Simulation summary

crystal  space group  case  theory  result
rhombohedral Nb2Os3Sn2  R3m, #160  -3% uniaxial strain along [0001]  PET-OMat-S+D3(BJ) (machine-learned potential)  elastic strain energy 12.85 meV atom⁻¹; axial stress under uniaxial loading (tensile positive) -8.208 GPa
tetragonal Fe2CoNi9  P4/mmm, #123  -  r2SCAN  net magnetization 1.2 Bohr magnetons per atom
TlZn2I5  C2  on the lattice of CsZn2I5  PBEsol  direction-averaged hole mass mh (harmonic mean) 1.899 mₑ
Ti2TaNbNi2Ga10  I4/mmm  -  HSE06  calculated band-gap energy 0.0 eV